Ba2FeO2F2 (space group I4/mmm) by DFT-PBEsol → elastic stiffness constant C13 63.01 GPa, elastic stiffness constant C33 149.4 GPa, elastic stiffness constant C44 41.31 GPa, largest on-site spin moment 2.817 μ_B, νH 0.286, polycrystalline P-wave velocity 4.764 km/s
KAsS2 (space group P-3m1) by DFT-PBEsol → elastic stiffness constant C13 28.21 GPa, elastic stiffness constant C33 93.46 GPa, elastic stiffness constant C44 27.31 GPa, νH 0.255, polycrystalline P-wave velocity 5.198 km/s, vt (polycrystal) 2.982 km/s
Cd5S2Te3 (space group I-4m2) by DFT-PBEsol → elastic stiffness constant C13 41.92 GPa, elastic stiffness constant C33 55.54 GPa, elastic stiffness constant C44 20.39 GPa, νH 0.360, polycrystalline P-wave velocity 3.490 km/s, vt (polycrystal) 1.634 km/s
ordered In0.25Al0.75Sb0.25As0.75 (space group #156) by DFT-PBEsol → elastic stiffness constant C13 32.37 GPa, elastic stiffness constant C33 127.2 GPa, elastic stiffness constant C44 25.51 GPa, νH 0.282, theoretical Vickers hardness (Hv, empirical model) 4.754 GPa, polycrystalline P-wave velocity 4.863 km/s
Ba2CaSbBr2Cl (space group P4/mmm) by DFT-PBEsol → elastic stiffness constant C13 7.61 GPa, elastic stiffness constant C33 82.45 GPa, elastic stiffness constant C44 9.57 GPa, νH 0.260, polycrystalline P-wave velocity 3.520 km/s, vt (polycrystal) 2.004 km/s
GeAlSbSe (space group #156) by rVV10 → elastic stiffness constant C13 16.96 GPa, elastic stiffness constant C33 28.81 GPa, elastic stiffness constant C44 10.72 GPa, νH 0.264
Sr3Bi2Se4Te2 (space group #166) by HSE06+D3(BJ) → elastic stiffness constant C13 31.99 GPa, elastic stiffness constant C33 64.63 GPa, elastic stiffness constant C44 39.64 GPa, νH 0.241
YZr3 (space group #187) by hybrid DFT (HSE06) → elastic stiffness constant C13 43.74 GPa, elastic stiffness constant C33 137.4 GPa, elastic stiffness constant C44 43.45 GPa, νH 0.247, polycrystalline P-wave velocity 4.857 km/s, vt (polycrystal) 2.815 km/s
Sc2SeP (space group R3m) by DFT-PBEsol → elastic stiffness constant C13 56.39 GPa, elastic stiffness constant C33 192.9 GPa, elastic stiffness constant C44 68.92 GPa, ħω_p (directional average) 3.245 eV, basal-plane Drude plasma energy ħω_p 3.859 eV, Drude ħω_p (c-axis component) 1.343 eV
Sr3OS2 (space group #164) by DFT-PBEsol → elastic stiffness constant C13 39.69 GPa, elastic stiffness constant C33 106.6 GPa, elastic stiffness constant C44 46.80 GPa, νH 0.262, polycrystalline P-wave velocity 5.113 km/s, vt (polycrystal) 2.903 km/s
Co2FeGa (space group #123) by hybrid DFT (HSE06) → elastic stiffness constant C13 77.82 GPa, elastic stiffness constant C33 200.2 GPa, elastic stiffness constant C44 134.2 GPa, largest on-site spin moment 3.186 μ_B, νH 0.195, polycrystalline P-wave velocity 5.370 km/s
SrCa2Te3 (space group P-3m1) by DFT-PBEsol → elastic stiffness constant C13 27.37 GPa, elastic stiffness constant C33 62.01 GPa, elastic stiffness constant C44 31.74 GPa, νH 0.244, polycrystalline P-wave velocity 3.905 km/s, vt (polycrystal) 2.272 km/s
MnAg3S4 (space group I-42m) by DFT-PBEsol → elastic stiffness constant C13 66.13 GPa, elastic stiffness constant C33 75.41 GPa, elastic stiffness constant C44 12.66 GPa, largest on-site spin moment 1.892 μ_B, νH 0.428, polycrystalline P-wave velocity 4.120 km/s
Ba2CdO3 (space group #164) by DFT (LDA) → elastic stiffness constant C13 75.52 GPa, elastic stiffness constant C33 153.4 GPa, elastic stiffness constant C44 44.12 GPa, νH 0.378, polycrystalline P-wave velocity 4.455 km/s, vt (polycrystal) 1.975 km/s
LiBrF4 (space group #82) by DFT (r2SCAN) → elastic stiffness constant C13 12.15 GPa, elastic stiffness constant C33 12.47 GPa, elastic stiffness constant C44 4.76 GPa, νH 0.336, polycrystalline P-wave velocity 2.588 km/s, vt (polycrystal) 1.287 km/s
HfPt2Ag (space group #139) by hybrid DFT (HSE06) → elastic stiffness constant C13 166.1 GPa, elastic stiffness constant C33 313.3 GPa, elastic stiffness constant C44 112.0 GPa, νH 0.310, polycrystalline P-wave velocity 4.334 km/s, vt (polycrystal) 2.272 km/s
NaBeP (space group P4/nmm) by DFT-PBEsol → elastic stiffness constant C13 25.37 GPa, elastic stiffness constant C33 74.70 GPa, elastic stiffness constant C44 36.29 GPa, νH 0.211, polycrystalline P-wave velocity 6.816 km/s, vt (polycrystal) 4.124 km/s
Au2SiSb (space group R3m) by DFT-PBEsol → elastic stiffness constant C13 94.78 GPa, elastic stiffness constant C33 159.4 GPa, elastic stiffness constant C44 14.16 GPa, ħω_p (directional average) 7.087 eV, basal-plane Drude plasma energy ħω_p 7.347 eV, Drude ħω_p (c-axis component) 6.537 eV
Cd3Sb2S4Te2 (space group R-3m) by rVV10 → elastic stiffness constant C13 28.93 GPa, elastic stiffness constant C33 59.22 GPa, elastic stiffness constant C44 18.17 GPa, νH 0.295
NiAgCu2 (space group #99) by DFT-PBEsol → elastic stiffness constant C13 157.2 GPa, elastic stiffness constant C33 172.8 GPa, elastic stiffness constant C44 94.54 GPa, ħω_p (directional average) 5.865 eV, basal-plane Drude plasma energy ħω_p 5.833 eV, Drude ħω_p (c-axis component) 5.929 eV
IrGe (space group P63/mmc) by DFT (LDA) → elastic stiffness constant C13 162.3 GPa, elastic stiffness constant C33 463.1 GPa, elastic stiffness constant C44 126.6 GPa, νH 0.346, polycrystalline P-wave velocity 4.798 km/s, vt (polycrystal) 2.330 km/s
CsNaAsH (space group #156) by DFT-PBEsol → elastic stiffness constant C13 7.32 GPa, elastic stiffness constant C33 18.01 GPa, elastic stiffness constant C44 7.93 GPa, νH 0.246, polycrystalline P-wave velocity 2.808 km/s, vt (polycrystal) 1.629 km/s
KRhO2 (space group #160) by DFT-PBEsol → elastic stiffness constant C13 61.02 GPa, elastic stiffness constant C33 207.5 GPa, elastic stiffness constant C44 35.20 GPa, νH 0.296, polycrystalline P-wave velocity 5.908 km/s, vt (polycrystal) 3.179 km/s
KNaCdTe2 (space group #119) by DFT-PBEsol → elastic stiffness constant C13 9.80 GPa, elastic stiffness constant C33 35.06 GPa, elastic stiffness constant C44 0.92 GPa, νH 0.382